ordered Mg0.5Zn0.5O (Pmc21), P substituting for O (PO), ordered alloy, 2a site coordinated by 2 Mg and 2 Zn at an average distance of 1.98 Å
functional: DD-RSH-CAM
distance between P and its nearest neighbor O in the +7 charge state: 1.52 Å
P displacement from the ideal lattice site, charge state +7: 1.72 Å
distance between P and its nearest neighbor O in the +5 charge state: 1.60 Å
P displacement from the ideal lattice site, charge state +5: 1.63 Å
distance between P and its nearest neighbor O in the +3 charge state: 1.64 Å
P displacement from the ideal lattice site, charge state +3: 1.51 Å